First-principles data

formula; case; functional; remark; result
the reaction C2H2* → CHC* + H* on Ir(211); -; rev-vdW-DF2; -; "d(C–H) at the transition state for the bond being cleaved 1.50 Å; abs(ν_imag) at the TS, rigid slab 779 cm-1; transition-state net Bader charge of the adsorbate -0.47 e; ZPE correction to the forward barrier -0.16 eV"
clean Mo(110) surface; "reaction [O]* + MoCp2H2 → H* + [O]MoH(C5H5)2 (MoCp2H2 = bis(cyclopentadienyl)dihydridomolybdenum) at a full inhibitor layer of acetic acid (bound by AcOH → C2H3O* + O* + ½ H2; 3.9 per nm²), less one molecule per cell,, at a gas pressure of 10 Pa, in a 1.54 nm² simulation cell"; transition-state theory on rev-vdW-DF2//r2SCAN+rVV10; "not checked against measurements; a spectator ligand has slipped on or left its metal; from a constrained structure, not a true saddle; with estimated vibrations"; "log10 of the net rate per site in s⁻¹ at 150 °C, ignoring competing reactions -23.5; log10 of the net rate per site in s⁻¹ at 250 °C, ignoring competing reactions -18.0; log10 of the net rate per site in s⁻¹ at 350 °C, ignoring competing reactions -14.4"